At the r2SCAN level, K on ZnS(110) shows an interfacial energy γ of -1.82 J/m^2.
According to r²SCAN with HSE06 band edges, a film of Y3Ge5 on BeTe(001) (remark: this method failed a lab check: a barrier's change between two contacts on one III–V crystal; this method failed a lab check: a barrier's change between two nitrides or other such compounds on Si or Ge) has an n-type Schottky barrier of 2.02 eV and a p-type Schottky barrier of 0.390 eV.
According to r²SCAN+rVV10, Fm-3m Au(111) on R-3m B(10-11) has a shortest distance across the interface of 2.12 Å and a potential step due to the interface dipole of 0.365 eV.
At the r²SCAN+rVV10 level, a bixbyite Gd2O3(110)/tetragonal Si3Ge(112) [diamond structure (110)] junction shows a work per unit area to separate the interface into two free surfaces of 2.03 J/m^2, a shortest distance across the interface of 1.70 Å and a potential step due to the interface dipole of -3.28 eV.
According to r²SCAN+rVV10 with HSE06 band edges, the 4H SiC(11-20)/orthorhombic MgSiN2(010) heterojunction has a ΔEv (film relative to the substrate) of 2.00 eV and a ΔEc (film relative to the substrate) of -0.445 eV.
At the r²SCAN+rVV10 level, C2/c Y2SiO5(11-1) on R-3c Al2O3(0001) shows a work per unit area to separate the interface into two free surfaces of 1.94 J/m^2, a shortest distance across the interface of 1.72 Å and a potential step due to the interface dipole of -0.634 eV.
At the r²SCAN+rVV10 with HSE06 band edges level, Fdd2 Au2O3(010) on Pnma TcP3(100) shows a ΔEv (film relative to the substrate) of -0.752 eV and a ΔEc (film relative to the substrate) of 0.799 eV.
According to r²SCAN+rVV10, Pm-3m SmRh(100) on Fm-3m Li3Sb(100) (remark: this method failed a lab check: work of separation) has a work per unit area to separate the interface into two free surfaces of 2.14 J/m^2.
According to r²SCAN+rVV10 with HSE06 band edges, Fm-3m LiF(100) on Cmc21 BaZnF4(010) has a ΔEv (film relative to the substrate) of -0.240 eV and a ΔEc (film relative to the substrate) of 4.44 eV.
According to r²SCAN+rVV10 with HSE06 band edges, the monoclinic LaTaO4(100)/monoclinic La2Si2O7(011) heterojunction has a ΔEv (film relative to the substrate) of 0.220 eV and a ΔEc (film relative to the substrate) of -1.73 eV.
At the r2SCAN level, an amorphous BeTiO3/GaN stack (remark: a learned potential made the glass) shows a mass density of the insulator of 3.00 g/cm³ and a relative permittivity of the insulating film at optical frequencies of 3.86.
According to r²SCAN+rVV10, a face-centered cubic Au(111)/cubic K2PtCl6(111) junction (remark: this method failed a lab check: work of separation) has a work per unit area to separate the interface into two free surfaces of 0.472 J/m^2.